According to r2SCAN meta-GGA, Ag₂CaGe₂ (I4/mmm) ([110] axis strained uniaxially by +1%) has a density of states N(E) averaged over approximately EF ± 0.2 eV of 0.282 states/eV per atom, an E_strained − E_unstrained of 0.421 meV/atom and an axial stress under uniaxial loading (tensile positive) of 0.612 GPa. According to DFT-LDA, NiCu₂Ba (R3m) has a density of states N(E) averaged over approximately EF ± 0.2 eV of 0.568 states/eV per atom and a Fermi velocity averaged over the Fermi surface of 4.637 10⁵ m/s. According to r2SCAN meta-GGA, titanium arsenide (P6₃/mmc) ([112̄0] axis strained uniaxially by +3%) has a density of states N(E) averaged over approximately EF ± 0.2 eV of 0.480 states/eV per atom, an E_strained − E_unstrained of 7.377 meV/atom and an axial stress under uniaxial loading (tensile positive) of 4.525 GPa. At the vdW-DF level, Mg2ZrZn6 (P6/mmm) shows a density of states N(E) averaged over approximately EF ± 0.2 eV of 0.459 states/eV per atom. According to LDA+U, BaRhGa (P4/nmm) has a density of states N(E) averaged over approximately EF ± 0.2 eV of 0.395 states/eV per atom. According to GAM, PdCaSi (P4/nmm) has a density of states N(E) averaged over approximately EF ± 0.2 eV of 0.611 states/eV per atom. According to LDA+SOC, ZnLuCa (I4mm) (same cell size and shape as CaLaZn) has a density of states N(E) averaged over approximately EF ± 0.2 eV of 0.953 states/eV per atom and a Fermi velocity averaged over the Fermi surface of 3.001 10⁵ m/s. At the DFT (PBEsol) level, dimanganese nitride (P6₃/mmc) ((0001)-plane biaxial strain: +1.2%) shows a density of states N(E) averaged over approximately EF ± 0.2 eV of 0.833 states/eV per atom, an E_strained − E_unstrained of 4.805 meV/atom and a half-trace of the in-plane stress tensor (compression negative) of 7.717 GPa. At the DFT-LDA level, SnAg₂MgSe₄ (P4̄2m) ([001] axis strained uniaxially by -1.5%) shows a density of states N(E) averaged over approximately EF ± 0.2 eV of 0.113 states/eV per atom. According to optB88-vdW, MgBa₃O (Pm3̄m) ((001)-plane biaxial strain: +1%) has a density of states N(E) averaged over approximately EF ± 0.2 eV of 0.986 states/eV per atom, an E_strained − E_unstrained of 0.453 meV/atom and a half-trace of the in-plane stress tensor (compression negative) of 0.261 GPa. According to DFT-LDA, Mo₂NbTaC₂ (P3m1) has a density of states N(E) averaged over approximately EF ± 0.2 eV of 0.366 states/eV per atom. At the rMS-RPBEl level, Mg2Si3 (Pnnm) (remark: doubtful) shows a density of states N(E) averaged over approximately EF ± 0.2 eV of 0.459 states/eV per atom. At the optB88-vdW level, PtTiNbSe₆ (P3m1) shows a density of states N(E) averaged over approximately EF ± 0.2 eV of 0.397 states/eV per atom. At the r2SCAN meta-GGA level, AuAgPt₂ (P2/m) ((001)-plane biaxial strain: +1%) shows a density of states N(E) averaged over approximately EF ± 0.2 eV of 0.472 states/eV per atom, a Fermi velocity averaged over the Fermi surface of 6.435 10⁵ m/s, an E_strained − E_unstrained of 3.383 meV/atom and a half-trace of the in-plane stress tensor (compression negative) of 3.042 GPa. According to r2SCAN+rVV10, Ni₃Sb (Pm3̄m) has a density of states N(E) averaged over approximately EF ± 0.2 eV of 0.854 states/eV per atom, a Fermi velocity averaged over the Fermi surface of 2.857 10⁵ m/s, an isotropically averaged Drude plasma energy of 4.255 eV and a directionally averaged resistivity–mean free path product of 8.385 10⁻¹⁶ Ω m². At the DFT (PBEsol) level, W2Ni (Cmmm) (on the lattice of W2Mo) shows a density of states N(E) averaged over approximately EF ± 0.2 eV of 1.092 states/eV per atom.